First-principles data

HfPtZn2 in Cmcm, (010) surface
functional: DFT (r2SCAN)
remark: on (010), C next to Zn, H to Pt and Zn
ΔE‡_diss(CH4*, r²SCAN): 1.76 eV
Ea(CH4(g) dissociative adsorption, r2SCAN): 1.696 eV
r2SCAN saddle-point energy for CH4 dissociation: 1.70 eV

Y5Si4 in P21/c, (100)-oriented surface
functional: DFT (r2SCAN)
remark: on (100), C next to Y, H to Si and Y
ΔE‡_diss(CH4*, r²SCAN): 0.81 eV
Ea(CH4(g) dissociative adsorption, r2SCAN): 0.624 eV
CH4 dissociated-state energy with the fragments next to each other (r2SCAN meta-GGA): -0.46 eV
r2SCAN saddle-point energy for CH4 dissociation: 0.62 eV

Ag2ZnSiTe3S in Cm, (010)-oriented surface
functional: DFT (r2SCAN)
remark: on (010), C next to Zn, H to Te
ΔE‡_diss(CH4*, r²SCAN): 1.81 eV
Ea(CH4(g) dissociative adsorption, r2SCAN): 1.694 eV
CH4 dissociated-state energy with the fragments next to each other (r2SCAN meta-GGA): 1.13 eV
r2SCAN saddle-point energy for CH4 dissociation: 1.69 eV

ordered Mg0.5Cd0.5Te in P-4m2, (112)-oriented surface
functional: DFT (r2SCAN)
remark: on (112), C next to Cd, H to Cd and Te
ΔE‡_diss(CH4*, r²SCAN): 2.45 eV
Ea(CH4(g) dissociative adsorption, r2SCAN): 2.305 eV
r2SCAN saddle-point energy for CH4 dissociation: 2.31 eV

YHf2N3 in P-3m1, (10-12)-oriented surface
functional: DFT (r2SCAN)
remark: on (10−12), C next to Y, H to N and Y
ΔE‡_diss(CH4*, r²SCAN): 0.93 eV
Ea(CH4(g) dissociative adsorption, r2SCAN): 0.796 eV
r2SCAN saddle-point energy for CH4 dissociation: 0.80 eV

full-Heusler ScAu2Al, (211)-oriented surface
functional: DFT (r2SCAN)
remark: on (211), C next to Sc, H to Au and Sc
ΔE‡_diss(CH4*, r²SCAN): 1.36 eV
Ea(CH4(g) dissociative adsorption, r2SCAN): 1.005 eV
CH4 dissociated-state energy with the fragments next to each other (r2SCAN meta-GGA): 0.57 eV
r2SCAN saddle-point energy for CH4 dissociation: 1.01 eV

BaAgP in P63/mmc, (10-12)-oriented surface
functional: DFT (r2SCAN)
remark: on (10−12), C next to Ba, H to Ba and P
ΔE‡_diss(CH4*, r²SCAN): 1.30 eV
Ea(CH4(g) dissociative adsorption, r2SCAN): 1.136 eV
r2SCAN saddle-point energy for CH4 dissociation: 1.14 eV

NaRuAs in P4/nmm, (001)-oriented surface
functional: DFT (r2SCAN)
remark: on (001), C next to Na, H to Na and Ru
ΔE‡_diss(CH4*, r²SCAN): 2.27 eV
Ea(CH4(g) dissociative adsorption, r2SCAN): 2.178 eV
CH4 dissociated-state energy with the fragments next to each other (r2SCAN meta-GGA): 2.16 eV
r2SCAN saddle-point energy for CH4 dissociation: 2.18 eV

AcMg6Zn4 in P-6m2, (10-10) surface
functional: DFT (r2SCAN)
remark: on the Ac side of (10−10), C next to Ac, H to Ac and Zn
ΔE‡_diss(CH4*, r²SCAN): 0.98 eV
Ea(CH4(g) dissociative adsorption, r2SCAN): 0.817 eV
r2SCAN saddle-point energy for CH4 dissociation: 0.82 eV

SrZn5 in Pnma, (101)-oriented surface
functional: DFT (r2SCAN)
remark: on (101), C next to Sr, H to Sr and Zn
ΔE‡_diss(CH4*, r²SCAN): 1.62 eV
Ea(CH4(g) dissociative adsorption, r2SCAN): 1.419 eV
r2SCAN saddle-point energy for CH4 dissociation: 1.42 eV

In2GeSe in I-42d, (110)-oriented surface
functional: DFT (r2SCAN)
remark: on (110), C next to In, H to In and Se
ΔE‡_diss(CH4*, r²SCAN): 2.04 eV
Ea(CH4(g) dissociative adsorption, r2SCAN): 1.938 eV
r2SCAN saddle-point energy for CH4 dissociation: 1.94 eV

ordered In0.75Ga0.25P in P-43m, (100)-oriented surface
functional: DFT (r2SCAN)
remark: on (100), C next to In, H to P
ΔE‡_diss(CH4*, r²SCAN): 1.71 eV
Ea(CH4(g) dissociative adsorption, r2SCAN): 1.623 eV
CH4 dissociated-state energy with the fragments next to each other (r2SCAN meta-GGA): -0.01 eV
r2SCAN saddle-point energy for CH4 dissociation: 1.62 eV

Bi5AlGeO12 in C2, (100)-oriented surface
functional: DFT (r2SCAN)
remark: on (100), nearest to O
ΔE‡_diss(CH4*, r²SCAN): 1.73 eV
Ea(CH4(g) dissociative adsorption, r2SCAN): 1.604 eV
r2SCAN saddle-point energy for CH4 dissociation: 1.60 eV

ordered CdTe0.2S0.8 in I-4m2, (100)-oriented surface
functional: DFT (r2SCAN)
remark: on (100), C next to Cd, H to Cd and S
ΔE‡_diss(CH4*, r²SCAN): 2.11 eV
Ea(CH4(g) dissociative adsorption, r2SCAN): 1.97 eV
r2SCAN saddle-point energy for CH4 dissociation: 1.97 eV

Sc4Ni3Ir in Pmmm, (001)-oriented surface
functional: DFT (r2SCAN)
remark: on the second side of (001), C next to Sc, H to Ni and Sc
ΔE‡_diss(CH4*, r²SCAN): 0.61 eV
Ea(CH4(g) dissociative adsorption, r2SCAN): 0.484 eV
r2SCAN saddle-point energy for CH4 dissociation: 0.48 eV

CuGeAsS in R3m, (0001)-oriented surface
functional: DFT (r2SCAN)
remark: on the Cu side of (0001), next to Cu
ΔE‡_diss(CH4*, r²SCAN): 2.23 eV
Ea(CH4(g) dissociative adsorption, r2SCAN): 2.156 eV
CH4 dissociated-state energy with the fragments next to each other (r2SCAN meta-GGA): 2.15 eV
r2SCAN saddle-point energy for CH4 dissociation: 2.16 eV

Rh2CuZn3 in Cmmm, (010) surface
functional: DFT (r2SCAN)
remark: on (010), next to Rh
ΔE‡_diss(CH4*, r²SCAN): 0.90 eV
Ea(CH4(g) dissociative adsorption, r2SCAN): 0.823 eV
CH4 dissociated-state energy with the fragments next to each other (r2SCAN meta-GGA): 0.35 eV
r2SCAN saddle-point energy for CH4 dissociation: 0.82 eV

Ba2Mg12Zn7 in P-6, (12-31) surface
functional: DFT (r2SCAN)
remark: on the MgZn2 side of (12−31), C next to Ba and Mg, H to Ba, Mg and Zn
ΔE‡_diss(CH4*, r²SCAN): 1.44 eV
Ea(CH4(g) dissociative adsorption, r2SCAN): 1.28 eV
CH4 dissociated-state energy with the fragments next to each other (r2SCAN meta-GGA): 0.14 eV
r2SCAN saddle-point energy for CH4 dissociation: 1.28 eV

SrCuP in P63/mmc, (10-12)-oriented surface
functional: DFT (r2SCAN)
remark: on (10−12), C next to Sr, H to P and Sr
ΔE‡_diss(CH4*, r²SCAN): 1.31 eV
Ea(CH4(g) dissociative adsorption, r2SCAN): 1.147 eV
r2SCAN saddle-point energy for CH4 dissociation: 1.15 eV

LiMnSiO4 in Cmcm, (110)-oriented surface
functional: DFT (r2SCAN)
remark: on (110), C next to Mn, H to Mn and O
ΔE‡_diss(CH4*, r²SCAN): 1.54 eV
Ea(CH4(g) dissociative adsorption, r2SCAN): 1.413 eV
r2SCAN saddle-point energy for CH4 dissociation: 1.41 eV

orthorhombic Sr2Si in Pnma, (001) surface
functional: DFT (r2SCAN)
remark: on (001), C next to Sr, H to Si and Sr
ΔE‡_diss(CH4*, r²SCAN): 0.92 eV
Ea(CH4(g) dissociative adsorption, r2SCAN): 0.789 eV
CH4 dissociated-state energy with the fragments next to each other (r2SCAN meta-GGA): -0.08 eV
r2SCAN saddle-point energy for CH4 dissociation: 0.79 eV

Y5Pd2 in C2/c, (100)-oriented surface
functional: DFT (r2SCAN)
remark: on (100), next to Y
ΔE‡_diss(CH4*, r²SCAN): 0.67 eV
Ea(CH4(g) dissociative adsorption, r2SCAN): 0.532 eV
CH4 dissociated-state energy with the fragments next to each other (r2SCAN meta-GGA): -1.48 eV
r2SCAN saddle-point energy for CH4 dissociation: 0.53 eV

La3IrCd3 in Fd-3m, (111)-oriented surface
functional: DFT (r2SCAN)
remark: on the LaCd side of (111), C next to La, H to Ir and La
ΔE‡_diss(CH4*, r²SCAN): 1.08 eV
Ea(CH4(g) dissociative adsorption, r2SCAN): 0.902 eV
CH4 dissociated-state energy with the fragments next to each other (r2SCAN meta-GGA): 0.01 eV
r2SCAN saddle-point energy for CH4 dissociation: 0.90 eV

Si3C in P-4m2, (101)-oriented surface
functional: DFT (r2SCAN)
remark: on the SiC side of (101), C next to Si, H to C and Si
ΔE‡_diss(CH4*, r²SCAN): 1.35 eV
Ea(CH4(g) dissociative adsorption, r2SCAN): 1.288 eV
r2SCAN saddle-point energy for CH4 dissociation: 1.29 eV